Si(100)-(2×1):H with H–Si–Si–H dimers, Cl atom (bonded to Mo; Cl-Mo 2.27 Å) of intact adsorbed MoOCl4, 0.85 nm⁻² coverage by r²SCAN ΔSCF on r²SCAN+rVV10 geometries (remark: its lab check passed, but had no case like this; partly dissociated, with a bond stretched by over 18%; at best metastable, as a reacted form is lower; a bond of the surface opens) -> core-level Cl 2p3/2 binding energy (from the vacuum level of the adsorbate-free surface, calibrated to one measured line) 203.04 eV
pristine wurtzite ZnO(10-10), Cl atom (in ClMoO2; bonded to Mo, and to Zn of the surface) of reacted MoO2Cl2 (split into ClMoO2 (on O and Zn) and Cl (on Zn)), 0.75 nm⁻² coverage by HSE06 ΔSCF on r²SCAN+rVV10 geometries (remark: its lab check passed, but had no case like this; other products may be lower) -> core-level Cl 2p3/2 binding energy (from the vacuum level of the adsorbate-free surface, calibrated to one measured line) 203.90 eV